Calculated properties

A neutral nitrogen vacancy (VN) in In₅N₂P₂Sb (No. 119) (30-atom cell) was studied in r²SCAN, where its mean outward shift of the defect site's first shell of neighbours equals -0.064 Å and its largest shift of a host atom equals 0.368 Å.
NaCl-type gadolinium bismuthide was studied in SOGGA (remark: doubtful), where its mean Fermi velocity equals 5.013 10⁵ m/s.
The (112̄0) facet of LaMnSbO₆ (No. 149) (10.2 Å film) was studied in HSE, where its net moment equals 0.3 μB/atom.
La₂Pd₂ZnSn (No. 26) was studied in HSEsol, where its computed band gap equals 0.0 eV.
The (100) surface of YWN3 (Ama2) (5.6 Å film) was studied in GGA-PBEsol, where its surface energy equals 1.5 J/m2.
K₂FeCuC₆N₆ (No. 2) was studied in DD-RSH-CAM (remark: doubtful), where its computed widest gap near the Fermi level equals 7.395 eV.
Within r²SCAN, the (11-20) surface of CdHg3Se2Te2 (R3m) (6.7 Å film) is found to have an electron affinity of 4.2 eV.
La3Co2Ga3 (C2/m) was studied in GGA-PBEsol, where its energy of formation equals -0.5 eV/atom.
Within MACE-MPA-0 (machine-learned potential), Na₃Ba₃PBi₂ (No. 189) is found to have a lowest optical phonon at the zone centre (negative if imaginary) of 64.92 cm⁻¹.
Within HSE, the (001) facet of Rb₂CdF₄ (No. 139) (13.8 Å film) is found to have a computed band gap of 5.8 eV.
In substituting for Mo (next to 3 S and 3 Se) in W2Mo2S5Se3 (Cm) (1 in 4) was studied in rVV10, where its computed gap between filled and empty levels equals 0.000 eV and its computed widest gap near the Fermi level equals 0.205 eV.
Within GGA-PBEsol, VGeO₄ (No. 109) is found to have a computed band gap of 0.0 eV.
Cs₂GeBr₅I (No. 107) was studied in LDA (remark: doubtful: it includes the strain energy of another functional's geometry), where its energy of formation equals -1.4 eV/atom.
The (110) facet of Ca₄Mg (No. 114) (14.9 Å film) was studied in vdW-DF2, where its computed band gap equals 0.0 eV.
Within r²SCAN, SrCa₅HfO₈ (No. 71) is found to have a bulk modulus of 107 GPa.
Manganese replacing titanium (MnTi) in Cr₂TiTa₂C₅ (No. 160) (1 in 4) was studied in r²SCAN (remark: not the ground state), where its lattice constant a equals 3.095 Å, its lattice constant c equals 36.55 Å, its mean distance from the doped site to its 6 nearest neighbours equals 2.141 Å and its change in volume per atom equals -0.438 %.
Within BEEF-vdW, the (010) facet of GaAlB₂P₄ (No. 8) (3.5 Å film) is found to have an ionization energy of 6.0 eV.
Ag₄BiSb₃O₄S₄ (No. 107) was studied in rev-vdW-DF2 (remark: doubtful: the cell and its end members may not have kept one structure), where its energy of mixing from AgBiOS and AgSbOS in the P4/nmm structure equals -5.596 meV/atom.
The neutral bismuth self-interstitial (Biᵢ) in InBi₂Te₄ (No. 166) (28-atom cell) was studied in HSE06+D3(BJ), where its density of states within about 0.4 eV of the Fermi level equals 0.217 states/eV per atom.
The (100) facet of Zr₂TiRuN₄ (No. 11) (10.2 Å film) was studied in LDA (remark: doubtful: it includes the strain energy of another functional's geometry), where its surface energy equals 2.8 J/m2.
Within GGA-PBEsol, AcIrCoO₆ (No. 149) (remark: doubtful: the average over energy may be far from the value at the Fermi level itself, and can even change the other way) is found to have a density of states within about 0.4 eV of the Fermi level of 0.637 states/eV per atom.
The (101̄0) facet of Sc₃IrGa₂Al₃ (No. 189) (23.0 Å film) was studied in r²SCAN, where its surface energy equals 1.8 J/m2.
Within GGA-PBEsol, Fr₄IrO₄ (No. 12) (remark: not the ground state; doubtful) is found to have a computed widest gap near the Fermi level of 0.216 eV.
Within HSE, B₂Al₈P₂Sb₇As (No. 6) is found to have a computed band gap of 0.4 eV.
A neutral W vacancy (next to 3 S and 3 Se) in a sheet of W2SnS4Se2 (27-atom cell) was studied in GGA-PBEsol, where its height between the outermost atoms equals 3.727 Å, its mean outward shift of the defect site's first shell of neighbours equals 0.120 Å and its largest shift of a host atom equals 0.682 Å.
Within N12, a neutral Si interstitial in Ba5Ga5Si (P-6m2) (33-atom cell) is found to have a density of states within about 0.4 eV of the Fermi level of 0.461 states/eV per atom.
Within GGA-PBEsol, the (101̄0) facet of PdZn₅ (No. 189) (12.2 Å film) is found to have a surface energy of 1.1 J/m2.
The (001) facet of CmAs (No. 225) (14.5 Å film) was studied in optB86b-vdW+SOC (remark: doubtful: it includes the strain energy of another functional's geometry), where its surface energy equals 0.9 J/m2.
The (110) facet of CoAgCu₄ (No. 99) (7.3 Å film) was studied in r2SCAN+rVV10, where its net moment equals 0.3 μB/atom.
Within CAM-B3LYP, a neutral uranium vacancy (VU) (site 1 of 2) in tricalcium uranate (No. 148) (40-atom cell) is found to have a computed gap between filled and empty levels of 6.092 eV, a net spin moment of the cell of 6 μB and a largest spin moment on one atom of 0.835 μB.
Within OFR2, TiTaCoRuAl₄ (No. 25) (remark: doubtful: it includes the strain energy of another functional's geometry) is found to have an energy of mixing from TiTaCo2Al4 and TiTaRu2Al4 in the P4mm structure of 3.659 meV/atom.
The (010) facet of Sr₂CdSb₂ (No. 36) (8.8 Å film) was studied in r2SCAN+SOC (remark: doubtful: it includes the strain energy of another functional's geometry), where its surface energy equals 0.6 J/m2.